Calculated properties

Q: What does optB86b-vdW give for monolayer SnSSe on monolayer SnSe$_2$, S-Sn-Se from the bottom, in AbC BcA stacking (atomic planes listed from the bottom, A/B/C for anions, layers strained to share one in-plane unit cell) (remark: not checked against measurements)?
A: The valence-band maximum (VBM) vs. vacuum above the slab is -5.735 eV and the vacuum-aligned CBM (top-side vacuum reference) is -5.447 eV.

Task: estimate the r²SCAN result for Si at the Σ5 (001) twist grain boundary in fcc Al (substituting for Al, 2.51 solute atoms per nm²) (remark: the solute changed the boundary's structure).
Answer: shortest Si-Al contact 2.55 Å and extra boundary-normal displacement of the grains compared with the clean boundary (positive = expansion) -0.06 Å

Task: estimate the HSE result for Zn_Hf defect near the interface between amorphous HfO$_2$ and the amorphous InGaZnO$_4$ beneath it (z = 5.5 Å into a-HfO$_2$ (z = 0 at interface 2), bonding neighbors: 7 O) (remark: one site in one model; involves a charge at which the stack's own anions bond to each other; this method missed its lab check).
Answer: effective correlation energy U_eff at charge state -1 -0.89 eV

Task: estimate the PBEsol ΔSCF on r2SCAN+rVV10 geometries result for a C atom (bonded to H and 2 C; one of 3 alike) of intact adsorbed pyridine on pristine (-111) facet of m-HfO$_2$ (adsorbate coverage of 0.76 per nm²) (remark: not checked against measurements).
Answer: C 1s core-electron binding-energy shift relative to C bonded to H and 2 C in pyridine vapor, mean over 3 such atoms 0.03 eV

Q: What does B3LYP-D4/C-PCM with no outer waters give for aqueous-phase [Pd(C$_2$H$_7$NO)$_2$]2+ (square planar, singlet, ligand bound by 2 alcohol OH and 2 amine N, protonated at coordinated alcohol O ×2; ligand, in any protonation state: ethanolamine)?
A: The bond length r(O-H) at the H bearing the most positive charge is 0.974 Å, the E$_{ZPE}$ is 539.9 kJ mol⁻¹ and the co-ordination number of the palladium centre is 4.

Q: What does HSE give for a defect pair of a substitutional S impurity at the O site and a substitutional S impurity at the O site in wurtzite zinc(II) oxide (charge +1, spin 1/2, about Cs symmetry, nucleus: Zn with 3 O at 1.94 to 1.95 Å and 1 S at 2.29 Å, 2.29 Å from the atom with the most spin, mean of 2 alike) (remark: this charge is never the stable one)?
A: The C$_Q$(⁶⁷Zn) is 18.7 MHz, the electric field gradient asymmetry parameter is 0.10, the Voronoi spin population of the atom is 0.002 electrons, the s contribution to the site's PAW-sphere spin magnetisation is -0.001 electrons, the spin-up minus spin-down p occupation in the atom's PAW sphere is -0.002 electrons and the d-orbital spin population in the atom's PAW sphere is 0.004 electrons.

Task: estimate the r2SCAN+rVV10 result for a shorted capacitor of tetragonal (P4mm) BaTiO3 (001) on SrO-ended SrRuO3(001) and under TiN(001) (17 cation planes thick, ending in TiO2, cubic perovskite SrRuO3 and rock-salt TiN strained to fit the film, abrupt single-domain model, polarized away from the top interface) (remark: the same calculation in HSE06 missed its lab check; the top electrode is strained by up to 6.1%; sensitive to the k-mesh; sensitive to spin; a band edge is near the Fermi level in r2SCAN+rVV10, so carriers may spill into the film; electrons in the film probably pin an interface's barrier).
Answer: electron barrier Φ$_e$ at the interface with negative bound polarization charge 0.06 eV, Schottky barrier for electrons Φ$_{Bn}$ (P toward the contact) 0.10 eV, Schottky barrier for holes Φ$_{Bp}$ (P away from the contact) 2.17 eV and p-type SBH (polarization into the interface) 2.13 eV

Q: What does LAK on r2SCAN geometries give for an H atom (of a hydroxyl; nearest O at 1.006 and 1.57 Å; its O has Zn at 1.97 Å (which has 4 O), Zn at 2.01 Å (4 O), Zn at 2.06 Å (4 O)) at interstitial H (charge +1; as a hydroxyl; nearest metals Zn at 2.2 Å, Zn at 2.3 Å, Zn at 2.4 Å, Zn at 2.5 Å and Zn at 2.6 Å) in amorphous In-Zn oxide (In:Zn = 1:5) (remark: such values missed their lab check, which had only other elements; a learned potential made the glass)?
A: The electric quadrupole coupling constant C_Q of the ²H nucleus is 0.169 MHz and the quadrupolar asymmetry parameter η$_Q$ is 0.08.

Q: What does HSE06 on r2SCAN+rVV10 geometries give for charge-compensated K-doped tetragonal ZrO$_2$ (P42/nmc) with K on 6.25% of cation sites and vacancies on 4.69% of O sites (fully relaxed, single Zr$_{30}$K$_2$O$_{61}$ SQS) (remark: not checked against measurements; the tetragonal cell is distorted, and is tetragonal only on average; nearer to cubic than to tetragonal)?
A: The calculated band gap E$_g$ (counting any defect levels) is 5.26 eV.

Q: What does HSE give for a defect pair of a substitutional Al impurity at the Hf site and a substitutional W impurity at the Hf site in ordered Hf$_{0.5}$Zr$_{0.5}$O$_2$ in Pc (polar orthorhombic phase, Hf and Zr in alternate (001) planes, charge -2, spin 3/2, about C1 symmetry, nucleus: Zr with 7 O at 2.05 to 2.29 Å, 3.42 Å from the atom with the most spin) (remark: hardly checked against measurements for such a metal; the isotropic part is numerically unsure by about 3 MHz; the isotropic part lacks core polarization)?
A: The ⁹¹Zr isotropic hyperfine coupling constant is -3.93 MHz.

Q: What does RPBE on r2SCAN geometries give for vacancy-assisted Rh migration in orthorhombic titanium disilicide (TiSi$_2$) in Cmcm (substituting for Ti, with an Ti vacancy partner, cell setting a < c < b) (remark: not checked against measurements)?
A: The solute–vacancy binding enthalpy at 0 K (positive when the pair is bound) is 0.10 eV.

Q: What does optB86b-vdW on r2SCAN geometries give for vacancy-assisted Pd migration in orthorhombic rhodium monosilicide (RhSi) in Pnma (substitutional on the Si site, paired with a Si vacancy, b < a < c setting) (remark: not checked against measurements)?
A: The solute–vacancy binding enthalpy at 0 K (positive when the pair is bound) is 0.37 eV.

Task: estimate the PBEsol on rescaled r2SCAN geometries result for cleavage through a sheet of Os on Rh sites in the (111) plane of Rh in Fm-3m (4.0 Os per nm² or 1 per 4 primitive cells of the plane, neutral cell, cut between atomic planes 2.19 Å apart) (remark: not checked against measurements; may be of another magnetic state).
Answer: relaxed cleavage energy (sum over both faces) 5.15 J/m2

Q: What does ωB97X-D3(BJ) give for the abstraction CoH(PF$_3$)$_4$(g) + H(g) → Co(PF$_3$)$_4$(g) + H$_2$(g)?
A: The S(products) − S(reactants) at 298 K and 1 bar is 38.4 J/(mol K) and the reaction zero-point energy change ΔE$_{ZPE}$ is 2.3 kJ mol⁻¹.

Q: What does r²SCAN give for F migration by the interstitial mechanism in Ti2AlN in P63/mmc (at the highest saddle for diffusion within the (001) plane, F next to 3 Al and 1 Ti) (remark: rough, from a coarse k-mesh)?
A: The defect relaxation volume is 6.5 Å^3.

Q: What does r2SCAN on r2SCAN+rVV10 geometries give for a Cl atom (in ClSi; bonded to Si, and to Ta of the surface) of reacted SiCl2 (split into ClSi (on N and Ta) and Cl (on Ta)) on adsorbate-free cubic-phase TaN(100) with structural distortion (adsorbate coverage of 0.65 per nm²) (remark: the thin slab distorts; the surface is metastable, as it has a lower form; includes a rearrangement of the slab; other products may be lower)?
A: The atoms-in-molecules (AIM) charge on Cl in the ground state is -0.74 e, the atoms-in-molecules (AIM) charge on Cl with the core vacancy present and its charge counted is -0.09 e and the extra electrons in the adsorbate's Bader volumes with the core hole relative to the ground state (overestimate of charge transfer) is 0.52.

Task: estimate the HSE06 on r2SCAN geometries result for one O atom replacing C at a (6,2) stacking fault (double Shockley type) on the (0001) plane of hexagonal carborundum (SiC) in P6$_3$mc (4H, Zhdanov sequence towards the Si face, q = 0) (remark: not checked against measurements; a lower structure may be missing).
Answer: E$_{seg}$ at the site nearest the fault plane, negative for binding -0.340 eV

Q: What does r²SCAN give for hexagonal germanium(IV) nitride (Ge$_3$N$_4$) in P6$_3$/m (β-Si$_3$N$_4$ structure, uniaxial tensile stress along [10-10]) (remark: this method missed its lab check; the crystal gives way abruptly)?
A: The ideal tensile strength (ITS, first local maximum in true stress) is 43.3 GPa.

Task: estimate the r2SCAN+rVV10//rev-vdW-DF2 result for CH$_3$C(CH$_2$)NH$_2$ adsorbed on the Pt(111) surface (remark: the same calculation in rev-vdW-DF2 missed its lab check on binding energies).
Answer: adsorption Gibbs free energy ΔG$_{ads}$(T, p) at T = 200 °C and p = 10 Pa, harmonic approximation -0.94 eV, adsorption Gibbs free energy ΔG$_{ads}$(T, p) at T = 300 °C and p = 10 Pa, harmonic approximation -0.63 eV and adsorption Gibbs free energy ΔG$_{ads}$(T, p) at T = 400 °C and p = 10 Pa, harmonic approximation -0.33 eV

Q: What does DD-RSH-CAM + a hydrogenic model with r2SCAN's band mass give for an interstitial Ag atom in cubic ordered InAs$_{0.25}$P$_{0.75}$ in P-43m (ordered alloy) (remark: a lower state may be missing; less sure for a partly filled d or f shell; this method missed its lab check)?
A: The (0/+1) thermodynamic transition level above the valence band edge is 1.18 eV and the (0/+1) thermodynamic transition level below the conduction band edge is 0.00 eV.

Task: estimate the r2SCAN on HSE06 geometries result for a substitutional F impurity at the O site in tetragonal zirconium orthosilicate (ZrSiO$_4$) in I4$_1$/amd (charge 0, spin 1/2, about Cs symmetry, nucleus: O with 1 Si at 1.63 Å and 2 Zr at 2.20 to 2.26 Å, 2.26 Å from the atom with the most spin) (remark: this charge is never the stable one).
Answer: Voronoi spin population of the atom 0.024 electrons

Task: estimate the r2SCAN+rVV10 result for substrate-free 1L 2H-MoTe$_2$ with one Br adatom (remark: such values missed their lab check).
Answer: (0/+1) thermodynamic transition level above the valence band edge 0.11 eV, (0/+1) thermodynamic transition level below the conduction band edge 1.07 eV, ε(+1/0) − E$_{vac}$ -4.97 eV, (-1/0) thermodynamic transition level above the valence band edge 0.50 eV, (-1/0) thermodynamic transition level below the conduction band edge 0.67 eV and ε(0/-1) − E$_{vac}$ -4.57 eV

Q: What does binary-encounter-Bethe (BEB) theory on Hartree-Fock orbitals with an ωB97M-V threshold give for gaseous RhCp(NCMe) (name: (acetonitrile)(cyclopentadienyl)rhodium) (remark: not checked against measurements)?
A: The total cross section for ionization by electron impact at 50 eV is 20.3 Å², the total cross section for ionization by electron impact at 70 eV is 21.7 Å², the total cross section for ionization by electron impact at 100 eV is 21.4 Å², the total cross section for ionization by electron impact at 200 eV is 17.3 Å², the total cross section for ionization by electron impact at 500 eV is 10.4 Å² and the total cross section for ionization by electron impact at 1000 eV is 6.33 Å².

Task: estimate the r²SCAN result for a Ga vacancy holding 3 added H near the Al$_2$O$_3$-on-GaN(0001) interface (interface 1 (Al$_2$O$_3$ on Ga-polar GaN(0001)), 0.8 Å into the GaN) (remark: one site in one model; one charge is only metastable; includes a wider rearrangement of the stack; the same calculation in HSE06 missed its lab check).
Answer: thermodynamic charge transition level ε(+2/+1) referenced to the GaN valence band maximum -1.31 eV